Within PBEsol on HSE06 geometries, a vacancy–vacancy defect pair (V_C–V_C) in 4H-silicon carbide (space group P6₃mc, No. 186) (4H polytype, charge +1, spin 1/2, on the hexagonal site of C and the quasi-cubic site of C, about Cs symmetry, nucleus: C with 4 Si at 1.88 to 1.89 Å, 4.69 Å from the atom with the most spin, mean of 2 alike) is found to have an A_iso(¹³C) of 6.67 MHz, an anisotropic ¹³C HFC A_aniso (A∥ = A_iso + 2A_aniso) of 1.29 MHz and a ∫(ρ↑ − ρ↓) dV over the atom's Voronoi cell of 0.012 electrons.